Calculated properties

[r²SCAN+rVV10] Ba6AsSe3S2 (C2/m): K/G = 2.05, longitudinal sound velocity v_L = 3.77 km/s, transverse sound velocity = 2.05 km/s, average speed of sound = 2.28 km/s, Debye temperature θ_D = 207 K, κ_L,min = 0.41 W/m-K
[DFT (r2SCAN)] holmium tetraboride (HoB4) (P4/mbm, tetragonal) (remark: metallic, and in good metals electrons carry most of the heat): K/G = 1.26, longitudinal sound velocity v_L = 7.47 km/s, transverse sound velocity = 4.64 km/s, average speed of sound = 5.11 km/s, Debye temperature θ_D = 706 K, κ_L,min = 2.0 W/m-K
[DFT (r2SCAN)] Au4LaSc (P4/mmm, tetragonal) (remark: metallic, and in good metals electrons carry most of the heat): K/G = 3.10, longitudinal sound velocity v_L = 3.38 km/s, transverse sound velocity = 1.61 km/s, average speed of sound = 1.81 km/s, Debye temperature θ_D = 195 K, κ_L,min = 0.48 W/m-K
[DFT (r2SCAN)] Zr2Ni3 (Fdd2) (remark: metallic, and in good metals electrons carry most of the heat): K/G = 4.09, longitudinal sound velocity v_L = 5.13 km/s, transverse sound velocity = 2.20 km/s, average speed of sound = 2.49 km/s, Debye temperature θ_D = 300 K, κ_L,min = 0.87 W/m-K